Simulation summary

* ordered Hf0.5Zr0.5N [#166], temperature: 1600: PET-MAD difference between the largest and the smallest expansion along the cell's axes, from 300 K to 1600 K, in dynamics under a universal potential 0.0 10⁻⁶/K
* VW12Mo11O48 (vanadium tungsten molybdenum oxide) [#65]: r2SCAN+U bulk modulus 234 GPa
* Pd7SnP2 [I4/mmm]: r2SCAN density 9.89 g/cm³, energy above competing phases 16 meV/atom, cohesive energy 4.39 eV/atom, states at Fermi level 0.48 per eV per atom
* LiZr2(PO4)3 [P21/c]: r2SCAN+rVV10, with faces that a learned potential relaxed and DFT didn't formation energy of a 5 nm particle, from slabs that a learned potential relaxed and DFT didn't -2.837 eV per atom
* intermetallic PrMg2Ni8Pd [#166], (01-12) slab: r2SCAN surface energy 1.80 J/m2
* Cu2HgSnTe2Se2 [C2]: r2SCAN energy of formation -0.26 eV/atom
* intermetallic Ca4Rh7Bi6 [#229]: r2SCAN computed band gap 0.00 eV
* CoZr32Te31 (cobalt zirconium telluride) [#8]: r2SCAN energy of formation -0.95 eV/atom
* Mn2Si (manganese silicide) [#139], (103) slab: r2SCAN work function 4.70 eV
* intermetallic Sr2PtGa3 [#187]: r2SCAN volume 25.1 Å³/atom
* Th2Zn17-type Sm2Fe15Al2, (01-12) slab: r2SCAN surface energy 1.94 J/m2
* BaErCuS3 (barium erbium copper sulfide) [#63]: HSE06 with spin-orbit coupling where it matters, at 300 K (remark: without spin-orbit coupling) density-of-states mass of the holes in HSE06 0.87 mₑ